DFT results

r2SCAN+rVV10 predicts that a surface Al atom (bonded to 2 F and 3 O, and to Si of the adsorbate; 0.7 Å below the adsorbate-free surface's top heavy atom) beside reacted SiH2 (turned into FH2Si (with F from the slab, on Al)) on fluorinated α-Al2O3(0001), with 15.3 bridging F per nm² (coverage 0.73 per nm²) (remark: other products may be lower) has an aluminum–fluorine bond length of 1.78 Å, a shortest Al–O bond of 1.94 Å, a longest Al–O bond length of 2.02 Å and a distance from surface Al to the bonded Si atom of the adsorbate of 2.60 Å.